Computed values

DFT (PBEsol) run on cubic Sr2ZrGeO6 (Fm-3m), at p = 5 GPa (remark: doubtful) finished: lattice constant a = 7.844 Å, mean distance from the Zr site to its 6 nearest neighbours = 2.044 Å
DFT (PBE) run on hexagonal BeSiN2 (P-6m2) finished: density of states within about 0.2 eV of the Fermi level = 0.104 states/eV per atom